According to r2SCAN meta-GGA, Nb₂MoCN₂ (#38) has a volume of 11 Å3/atom.
According to r2SCAN+rVV10, Cd(OH)F (P212121) has a compression modulus of 91 GPa.
According to r2SCAN+rVV10, Hf₄Zr₄TlSi₈Sb₄Te₄ (#65) has a volume of 22 Å3/atom.
At the r2SCAN+rVV10 level, the (101) surface of HfGe11S24 (P2) shows a surface energy of 0.7 J/m².
At the r2SCAN meta-GGA level, Ca₄Cd₃ZnHf₈O₂₄ (#2) shows a formation energy of -3.2 eV/atom.
According to the study of doping limits (r2SCAN, against HSE06's band edges), Hg2GeSiP4 (I-4) has an n-type doping limit below the CBM of 0.13 eV and a p-type doping limit above the VBM of 0.18 eV.
According to r2SCAN meta-GGA, Ag₈CuV₇F₄₈ (#12) has a formation energy of -2.4 eV/atom.
According to HSE06 hybrid DFT, Na₈Al₆Si₆O₂₅ (#195) has a calculated direct band gap of 2.43 eV.
At the r2SCAN meta-GGA level, the (10-10) surface of HfCo2 (P63/mmc) shows a workfunction of 3.8 eV.
At the r2SCAN meta-GGA level, a neutral O vacancy (V_O) in Cu₈HfTa₇O₂₄ (#3) (O-rich) shows an E_f of 3.5 eV.
At the r2SCAN meta-GGA level, LiIrPd₃CdZn₂ (#67) shows a D_calc of 11.03 g/cm^3, a formation energy with respect to competing phases of 99 meV/atom, an E_coh of 3.52 eV/atom and a total DOS at the Fermi energy of 0.21 per eV per atom.
According to r2SCAN+rVV10, GdAgMg₈Hg₂₂Te₃₂ (#8) (remark: the magnetic order is undecided) has a site magnetic moment (max.) of 7.02 Bohr magnetons, a Js of 0.04 T and an energy of the lowest non-ferromagnetic order relative to the ferromagnetic state of 0.0 meV per magnetic atom.